DFT results

In2AlAs3 [P-3m1] by DFT-PBEsol (remark: without LO-TO splitting) => maximum zone-center phonon frequency (no LO-TO splitting) 228 cm-1
Ga3AlAs4 [Pm], -2% biaxial strain in the (001) plane by DFT-PBEsol (remark: doubtful) => energy relative to the unstrained structure 9.884 meV atom⁻¹